Simulation summary

NaCe(CO3)2 [Pmc21]
functional: r²SCAN+U shifted to the HSE06 gap
long-wavelength refractive index: 1.65
ε_inf: 2.73
refractive index at 589 nm: 1.67
optical anisotropy Δn in the long-wavelength limit: 0.119
birefringence (λ = 589 nm): 0.123
ν_d: 71

orthorhombic CaZn5Al2 [No. 71]
functional: r2SCAN
minimum zinc–aluminum bond distance d_min: 2.50 angstrom
minimum calcium–aluminum bond distance d_min: 3.24 angstrom

tetragonal Ag6Se2S [No. 136]
functional: r²SCAN + SOC
spin-splitting energy ΔE (VB): 0.00 meV
VB spin-splitting coefficient α: 0.00 eV Å
spin-splitting energy ΔE (CB): 0.00 meV
k-linear conduction-band spin-splitting coefficient: 0.00 eV Å

LiRaVF6 [C2]
functional: r²SCAN+U shifted to the HSE06 gap
threshold energy for direct absorption of 1 per micrometer: 7.22 eV
computed onset energy in excess of the band gap E_g: 3.48 eV
threshold energy for direct absorption of 10 per micrometer: 7.65 eV
α at 589 nm (direct transitions only): 0.00 per μm
limiting efficiency of a 0.5-micrometre-thick solar cell based on the direct absorption spectrum: 0.1 %

Ca2Co2O5 [P2/c]
functional: r²SCAN+U
computed E_g (direct): 1.17 eV

tetragonal MnRhAl2 [No. 123]
functional: r2SCAN
formation energy from the elements: -0.68 eV per atom

CeYH2I4 [P-6m2]
functional: r²SCAN+rVV10 shifted to the HSE06 gap
threshold energy for direct absorption of 1 per micrometer: 3.54 eV
computed onset energy in excess of the band gap E_g: 0.02 eV
threshold energy for direct absorption of 10 per micrometer: 6.17 eV
α at 589 nm (direct transitions only): 0.00 per μm
limiting efficiency of a 0.5-micrometre-thick solar cell based on the direct absorption spectrum: 1.0 %

orthorhombic Ba2HgThS5 [No. 36]
functional: r²SCAN+rVV10
Th 5f-band center vs. VBM (occupied states): -1.39 eV
S 3p orbital occupancy per atom: 5.0
S 3p-band center vs. VBM (occupied states): -1.74 eV

orthorhombic Zr3Pd4Ge4 [No. 71]
functional: r2SCAN
450 nm reflectance: 51 %
550 nm reflectance: 49 %
633 nm reflectance: 49 %
650 nm reflectance: 50 %

monoclinic Ca2Co2As2N [No. 12]
functional: r2SCAN
plasma frequency: 1.77 eV
root-mean-square Fermi velocity: 2.29 ×10⁵ m/s
ρ_0 × λ: 38.8 ×10⁻¹⁶ Ω m²
smallest principal plasma frequency: 1.49 eV
maximum plasma frequency: 2.15 eV
ρ_0λ along the best axis: 26.7 ×10⁻¹⁶ Ω m²

BaZnOSe [Cmcm]
functional: r2SCAN
minimum zinc–oxygen bond distance d_min: 1.98 angstrom
minimum zinc–selenium bond distance d_min: 2.44 angstrom
minimum barium–oxygen bond distance d_min: 2.90 angstrom

monoclinic La2AsN [No. 13]
functional: r²SCAN+rVV10
electron effective mass: 0.57 m_0

tetragonal TaCu5Au4 [No. 123]
functional: r2SCAN
formation energy from the elements: -0.01 eV per atom

hexagonal La2YAg6 [No. 191]
functional: r2SCAN
electric field gradient V_zz at La: 9.41 ×10²¹ V/m²
electric field gradient asymmetry η at the lanthanum nucleus: 0.00
abs(C_Q) for La: 46.9 MHz
highest zero-field quadrupole resonance frequency of the La nuclei: 10.0 MHz
electric field gradient V_zz at Y: -0.90 ×10²¹ V/m²
electric field gradient asymmetry η at the yttrium nucleus: 0.00

rhombohedral Ca3TiTa3N8 [No. 166]
functional: r2SCAN
imaginary part of the interband dielectric function at 3 eV: 9.3
imaginary part of the interband dielectric function at 5 eV: 4.7

monoclinic Y2IrAl [No. 11]
functional: r2SCAN
shear modulus: 28.1 GPa
Young's modulus of elasticity: 75.4 GPa
Poisson's ratio: 0.34
calculated density: 7.02 g/cm³
K: 76.9 GPa
universal elastic anisotropy index: 0.79

triclinic C24H36CoN2O8 [No. 1]
functional: r²SCAN+rVV10
computed bandgap energy: 1.93 eV

monoclinic CaAu11Sn [No. 12]
functional: r2SCAN
DOS(E_F) (with SOC): 0.28 per eV per atom

Y2Pt8Sb [Amm2]
functional: r2SCAN
electric field gradient V_zz at Y: -5.99 ×10²¹ V/m²
electric field gradient asymmetry η at the yttrium nucleus: 0.15
electric field gradient V_zz at Sb: -13.7 ×10²¹ V/m²
electric field gradient asymmetry η at the antimony nucleus: 0.60
abs(C_Q) for Sb: 180 MHz
highest zero-field quadrupole resonance frequency of the Sb nuclei: 50.9 MHz

Ca3SnI2 [Immm]
functional: r²SCAN+rVV10
minimum calcium–tin bond distance d_min: 3.05 angstrom
minimum calcium–iodine bond distance d_min: 3.19 angstrom

rhombohedral K3AgMgCl6 [No. 166]
functional: HSE06
computed bandgap energy: 4.87 eV

BaMoO4 [Pnma]
functional: r2SCAN
average partial charge on barium by Bader partitioning: 1.70 e
average partial charge on molybdenum by Bader partitioning: 2.66 e
average partial charge on oxygen by Bader partitioning: -1.09 e

triclinic Cs3H2I3 [No. 2]
functional: r²SCAN+rVV10
energy above hull (E_hull): 49 meV atom⁻¹
atomization energy per atom: 2.72 eV per atom
calculated density: 4.10 g/cm³
formation energy E_f calculated with spin–orbit coupling (SOC): -1.294 eV per atom

monoclinic chromium(V) fluoride [No. 15]
functional: r²SCAN+U+rVV10
minimum chromium–fluorine bond distance d_min: 1.72 angstrom